{"formula": "Rh(111) with adsorbed WCl5 and no other surface species or termination layer", "case": "adsorbed as the whole molecule, 1.01 per square nanometre", "xc": "vdW-DF2", "remark": "the clean slab may have lower forms; at best metastable, as a reacted form is lower in r2SCAN+rVV10", "d_min(W_ads-Rh_surf) [Å]": 2.57}